Calculated properties

compound  system  functional  remark  local spin population from Voronoi analysis [electrons]
A-type La₂O₃  F-on-O substitution complexed with a Hf-on-La substitution, charge -1, spin 1/2, on the O site with 6 La at a mean 2.73 Å, about C1 symmetry, nucleus: La with 7 O at 2.32 to 2.73 Å, 3.85 Å from the atom with the most spin  r2SCAN on HSE06 geometries  the cell is far too small for this state  0.005